Computed values

Calculations on a TiCoSi(100) slab (Pnma, No. 62) with r2SCAN meta-GGA yield a surface energy σ of 2.60 J/m2.